As measured, InAs (F-43m) has a work function of 4.9 eV (single crystal, (110) face, n-type).
Task: estimate the vdW-DF-cx result for a (110)-oriented rock-salt InAs surface (12.0 Å thick film).
Answer: WF 4.8 eV

Q: What does hybrid DFT (HSE06) give for a (10-10) film of ScCoGe (roughly 11 angstroms thick, using the ordered phase's crystallographic axes)?
A: The DOS within ~0.2 eV of E_F is 0.450 states/eV per atom.

Task: estimate the optB88-vdW result for a (110)-oriented PdAl surface (P213, cubic) (10.3 Å thick film) (remark: doubtful).
Answer: DOS within ~0.2 eV of E_F 0.425 states/eV per atom

Task: estimate the PBEsol+D3 result for SrInAlGe2 (P3m1, trigonal) (remark: doubtful: it includes the strain energy of another functional's geometry).
Answer: E_form -0.4 eV/atom

Q: What does hybrid DFT (HSE06) give for BaHfSe3 (P-1, triclinic)?
A: The volume is 29 Å³ per atom.

Task: estimate the hybrid DFT (HSE06) result for a (100)-oriented LaY4As5 surface (C2/m, monoclinic) (11.9 Å thick film).
Answer: computed E_gap 0.4 eV

Q: What does r²SCAN+SOC give for ScRh6Ga5 (Cmmm, orthorhombic)?
A: The volume is 14 Å³ per atom.

Q: What does r²SCAN+rVV10 give for P_S (site 4 of 4) in RbIn5S8 (C2/m, monoclinic) (substituted fraction x = 1/16)?
A: The computed largest eigenvalue gap in the neighborhood of the Fermi level is 0.809 eV and the computed ε(lowest unoccupied) − ε(highest occupied) is 0.633 eV.

Task: estimate the MGGAC result for ZrVNi4Ga2 (P4/mmm, tetragonal).
Answer: DOS within ~0.4 eV of E_F 0.684 states/eV per atom

Q: What does DFT (LDA) give for the (10-10) surface of TaAs (P63/mmc) (17.3 Å film)?
A: The DOS within ~0.2 eV of E_F is 0.563 states/eV per atom.

Task: estimate the RS-DDH result for Sc2CF2 MXene (P-3m1).
Answer: computed E_gap 2.1 eV

Q: What does DFT (r2SCAN) give for the (100) surface of Co2PtNi (I4/mmm) (7.2 Å film)?
A: The magnetic moment per atom is 1.3 μ_B/atom.

Q: What does mBEEF give for Nb12Pd3In (Pmmm)?
A: The DOS within ~0.4 eV of E_F is 1.049 states/eV per atom.

Task: estimate the DFT-PBEsol result for the (110) surface of Ca2PtAu (P21/m) (10.2 Å film).
Answer: DOS within ~0.2 eV of E_F 0.381 states/eV per atom

Q: What does DFT (LDA) give for La4PSb2As (Cmmm)?
A: The computed E_gap is 0.0 eV.

Task: estimate the PBEsol+D3(BJ) result for a (100)-oriented Cd3S2Te surface (Imm2, orthorhombic) (8.5 Å thick film).
Answer: electron affinity 4.2 eV

Task: estimate the DFT-PBEsol result for Fe_Al in chalcopyrite AgAlTe2 (doped with 25% iron) (remark: doubtful: the moment doesn't fit the electron count, so bands are partly filled on this k-mesh).
Answer: M_tot per cell 4.443 Bohr magnetons and largest single-site spin moment (m_max) 3.231 Bohr magnetons

Q: What does DFT (r2SCAN) give for Hf2GeSiO8 (Cmmm, orthorhombic)?
A: The unit cell dimension a is 6.412 angstrom, the lattice parameter b is 6.569 angstrom and the unit-cell parameter c is 6.003 angstrom.

Q: What does rVV10 give for neutral V_S (next to 1 Pt and 2 Sn) in SnPt3S3Se5 (Pm, monoclinic) (relative to the pure elements, supercell of 24 atoms)?
A: The E_form is 1.6 eV.

Q: What does PET-OMat-S (machine-learned potential) give for a (100)-oriented HfMn2P2 surface (I4/mmm, tetragonal) (7.6 Å thick film)?
A: The surface energy σ is 2.1 J m-2.

Q: What does DFT (r2SCAN) give for Sc4IrCu2Zn (R-3m, rhombohedral)?
A: The computed E_gap is 0.0 eV.

Q: What does DFT (r2SCAN) give for MgCd5S6 (P3m1, trigonal)?
A: The unit cell dimension a is 4.140 angstrom and the unit-cell parameter c is 20.17 angstrom.

Q: What does WC give for LaHfCo10 (Pmmm, orthorhombic)?
A: The DOS within ~0.4 eV of E_F is 1.399 states/eV per atom, the spin polarization ratio near the Fermi energy is -67.70 % and the largest single-site spin moment (m_max) is 1.451 Bohr magnetons.

Q: What does DFT (r2SCAN) give for neutral V_Pd (3-fold site) in Pd5S2 (P-1, triclinic) (28-site supercell)?
A: The DOS within ~0.4 eV of E_F is 0.572 states/eV per atom.

Task: estimate the r²SCAN+rVV10+SOC result for a (100)-oriented HfRuPtSi2 surface (I-4m2, tetragonal) (7.9 Å thick film).
Answer: WF 4.8 eV

Task: estimate the r²SCAN+rVV10 result for MnAsSeS3 (P-1, triclinic).
Answer: volume 20 Å³ per atom

Q: What does HSE06+D3(BJ) give for a neutral Br-on-La antisite in La2GeBr2 (P-3m1) (35-atom cell, from the pure elements) (remark: doubtful: it includes the strain energy of another functional's geometry)?
A: The E_form is 3.5 eV.

Task: estimate the r²SCAN+SOC result for Ca2InGaN2 (P4mm, tetragonal).
Answer: DOS within ~0.4 eV of E_F 0.098 states/eV per atom

Q: What does DFT (r2SCAN) give for Ge6Si5C3 (Cm)?
A: The unit cell dimension a is 25.69 angstrom, the lattice parameter b is 3.586 angstrom and the unit-cell parameter c is 5.154 angstrom.

Task: estimate the DFT (LDA) result for Sb2Te2Se3 (C2/m, monoclinic).
Answer: E_form 0.0 eV/atom

Task: estimate the BEEF-vdW result for a (010)-oriented W2Mo2Co surface (Cm, monoclinic) (9.4 Å thick film).
Answer: WF 4.2 eV

Q: What does HSE06+D3(BJ) give for AlSe (R-3m, rhombohedral)?
A: The compression modulus is 36 GPa.